* cubic Na3AgLi4S4 (space group P-43m, no. 215): PBE+D3(BJ) volume 18.2 Å³/atom
* tetragonal SnSiO4 (space group I4_1md, no. 109): r²SCAN volume 10.0 Å³/atom